DFT results

HSEsol gives hexagonal Al6 Ge2 Ru1 [P-62m, No. 189] a near-Fermi-level density of states (DOS, window half-width ≈ 0.2 eV) of 0.215 states/eV per atom.

HSE gives NaLi3Be2Te2S2 [Cm] a density of 3.269 g/cm^3, a mean distance to the closest neighbouring atom of 2.371 Å, a lattice parameter a of 12.55 Å, a unit-cell parameter b of 5.696 Å, a lattice parameter c of 6.179 Å and a lattice parameter β (conventional cell) of 118.8 degrees.